Simulation summary

Task: estimate the r²SCAN+rVV10 with HSE06 band edges result for I-4 Ni3P(110) on I41/amd HfSiO4(100) (remark: this method failed a lab check: a barrier's change between two metals on one substrate).
Answer: n-SBH 2.90 eV and p-SBH 4.39 eV

Q: What does r²SCAN with HSE06 band edges give for a CaSi/Si (110) Schottky junction, with Y segregated at the interface (remark: this method failed its lab check)?
A: The n-SBH is 0.57 eV and the p-SBH is 0.54 eV.

Task: estimate the r²SCAN with HSE06 band edges result for a V/CdTe (001) Schottky junction (remark: this method failed a lab check: a barrier's change between two contacts on one III–V crystal; this method failed a lab check: a barrier's change between two nitrides or other such compounds on Si or Ge).
Answer: n-SBH 0.31 eV and p-SBH 0.93 eV
Experimentally, V on CdTe has a Schottky barrier for holes of 1.07 eV.

Q: What does r²SCAN+rVV10 with HSE06 band edges give for TiSi (210) deposited on ZnO (10-10) (remark: this method failed a lab check: a barrier's change between two metals on one substrate)?
A: The n-SBH is 0.02 eV and the p-SBH is 2.50 eV.

Task: estimate the DFT-r2SCAN result for H as an interstitial at the interface of Pt(311) on GaN(10-10) (2.02×10¹⁴ per cm²) (remark: a lone dopant may differ; an idealized interface; this method failed its lab check on Si and Ge).
Answer: Schottky barrier height for electrons, φ_Bn 1.32 eV and Φ_Bp 1.04 eV

Task: estimate the r²SCAN+rVV10 with HSE06 band edges result for P6422 TaSi2(10-10) on I41/a CaMoO4(112) (remark: this method failed a lab check: a barrier's change between two metals on one substrate).
Answer: n-SBH 0.42 eV and p-SBH 4.40 eV

Q: What does r²SCAN with HSE06 band edges give for a PdIn/GaAs (100) Schottky junction (remark: this method failed a lab check: a barrier's change between two contacts on one III–V crystal; this method failed a lab check: a barrier's change between two nitrides or other such compounds on Si or Ge)?
A: The n-SBH is 0.70 eV and the p-SBH is 0.52 eV.

Task: estimate the r²SCAN+rVV10 with HSE06 band edges result for Bi (0001) in contact with Si2N2O (110) (sinoite structure).
Answer: n-SBH 4.29 eV

Task: estimate the r²SCAN+rVV10 with HSE06 band edges result for CoSi2 (110) deposited on AgInS2 (101) (remark: this method failed a lab check: a barrier's change between two metals on one substrate).
Answer: n-SBH 0.12 eV and p-SBH 1.34 eV

Task: estimate the r²SCAN with HSE06 band edges result for Hf2Si on Si(001), with segregated Zr (remark: this method failed its lab check).
Answer: n-SBH 0.24 eV and p-SBH 0.88 eV

Task: estimate the r²SCAN+rVV10 with HSE06 band edges result for Mo(110) on MgGa2O4(001) (spinel structure).
Answer: n-SBH 1.21 eV

Q: What does DFT-HSE06 give for Al in place of Si at the interface of NiSi(100) on Si(111) (1.3×10¹⁴ per cm²) (remark: an idealized interface; the same calculation in r2SCAN failed its lab check)?
A: The Schottky barrier height for electrons, φ_Bn is 0.48 eV and the Φ_Bp is 0.67 eV.